hydroxylated wurtzite ZnO(0001) (5.6 bridging OH/nm²), reaction MoO2Cl2 → MoO2Cl* + Cl* at a full inhibitor layer of (dimethylamino)trimethylsilane (bound by SiMe3(NMe2) + H* → SiC3H9* + C2H7N; 2.8 per nm²), less one molecule per cell,, 1.44 nm² cell; r2SCAN+rVV10 (remark: the polar slab has an unscreened field); reacting Mo-O distance at the transition state: 2.14 Å; reacting Cl-Zn distance at the transition state: 3.15 Å; reacting Mo-Cl distance at the transition state: 3.44 Å; reacting O-Zn distance at the transition state: 2.01 Å
bare W(110), reaction MoO2Cl2 → MoOCl2* + O* at a full inhibitor layer of butanethiol (bound by BuSH → C4H9S* + ½ H2; 6.1 per nm²), 1.48 nm² cell; r2SCAN+rVV10 (remark: the inhibitors move aside, over an unknown barrier); reacting Mo-O distance at the transition state: 2.24 Å; reacting Mo-W distance at the transition state: 2.46 Å; reacting O-W distance at the transition state: 2.02 Å